rhombohedral BN
functional: rev-vdW-DF2
lowest optical phonon at the zone centre (negative if imaginary): 741.0 cm⁻¹

Br1 H1 I1 Sc1 (P6_3mc)
functional: rVV10
lowest optical phonon at the zone centre (negative if imaginary): 17.84 cm⁻¹

intermetallic ScAg2Ga2 (I4/mmm), in the unit cell of YAg2Ga2
functional: HSE12s
lowest optical phonon at the zone centre (negative if imaginary): 62.75 cm⁻¹

Cd2HgZnSe4 (Cm)
functional: DFT (PBEsol)
lowest optical phonon at the zone centre (negative if imaginary): 24.00 cm⁻¹